a freestanding (101)-oriented Hf₀.₅Zr₀.₅O₂ thin film 8 cation layers thick, cut from the ferroelectric orthorhombic Pca2_1 phase (polar axis c, Hf and Zr in alternate planes, with 4 H2O taken up on each face per 37 Å² cell) was studied in PBEsol on r2SCAN+rVV10 geometries (remark: not checked against measurements; includes the effect of the field from its faces' net charge; it may have no barrier to the lower form; only metastable), where its surface excess energy per unit area relative to the parent crystal and gaseous H₂O at 0 K, averaged over both sides equals -0.430 J m-2 and its energy with respect to the bulk monoclinic (P21/c) phase and isolated H₂O at 0 K equals -68.4 meV per cation.
Within PBEsol on r2SCAN+rVV10 geometries, a freestanding (011)-oriented HfO₂ thin film 4 cation layers thick, cut from the ferroelectric orthorhombic Pca2_1 phase (polar axis c, bare) (remark: not checked against measurements; includes the effect of the field from its faces' net charge; it may have no barrier to the lower form; only metastable) is found to have a surface excess energy per unit area relative to the parent crystal, averaged over both sides of 1.747 J m-2 and a relative energy with the bulk monoclinic (P21/c) phase set to zero of 1072.3 meV per cation.
a freestanding (111)-oriented ZrO₂ thin film 2 cation layers thick, cut from the ferroelectric orthorhombic Pca2_1 phase (polar axis c, with 4 H2O taken up on each face per 46 Å² cell) was studied in one-shot HSE06 on r2SCAN+rVV10 orbitals and geometries (remark: not checked against measurements; includes the effect of the field from its faces' net charge), where its surface excess energy per unit area relative to the parent crystal and gaseous H₂O at 0 K, averaged over both sides equals -0.186 J m-2 and its energy with respect to the bulk monoclinic (P21/c) phase and isolated H₂O at 0 K equals -70.5 meV per cation.